Simulation summary

compound	case	theory	remark	result
amorphous Ga-Zn-O with Ga:Zn = 1:2	O atom (bonded to 1 Ga and 3 Zn; 3.34 Å from the defect) at an O vacancy (charge 0; the missing O was bonded to 1 Ga and 3 Zn; nearest metals Ga at 1.4 Å, Zn at 2.0 Å, Zn at 2.4 Å, Zn at 2.5 Å and Ga at 3.4 Å)	LAK on r²SCAN geometries	such values missed their lab check; a learned potential made the glass; includes a lasting rearrangement of the glass	¹⁷O QCC (C_Q) 2.63 MHz
In-Ga-Zn oxide (amorphous, 1:3:2 metal atomic ratio)	O atom (neighbours Ga at 1.80 Å (which has 4 O), Ga at 1.86 Å (4 O), Zn at 2.05 Å (5 O); 3.01 Å from the defect) at an O vacancy (charge 0; the missing O was bonded to 1 In and 2 Ga; nearest metals Ga at 1.8 Å, In at 1.8 Å, Ga at 2.8 Å, Ga at 3.3 Å and Zn at 3.3 Å)	r²SCAN	such values missed their lab check; a learned potential made the glass	¹⁷O QCC (C_Q) -4.34 MHz; asymmetry η$_{Q}$ of the quadrupole coupling tensor 0.78
amorphous form of In$_{2}$O$_{3}$	O atom (bonded to 3 In; 2.57 Å from the defect) at interstitial H (charge -1; as H on metal; nearest metals In at 1.9 Å, In at 2.0 Å, In at 2.8 Å, In at 3.0 Å and In at 3.3 Å)	r²SCAN	such values missed their lab check; a learned potential made the glass; usually not the lowest form at this charge	¹⁷O QCC (C_Q) 4.03 MHz; asymmetry η$_{Q}$ of the quadrupole coupling tensor 0.80
amorphous In-Zn-O with In:Zn = 2:1	O atom (bonded to 2 In and 2 Zn; 2.61 Å from the defect) at interstitial H (charge -1; as H on metal; nearest metals In at 1.8 Å, In at 2.1 Å, In at 2.4 Å, Zn at 3.0 Å and Zn at 3.1 Å)	HSE06 on r²SCAN geometries	such values missed their lab check; a learned potential made the glass; usually not the lowest form at this charge	¹⁷O QCC (C_Q) 2.79 MHz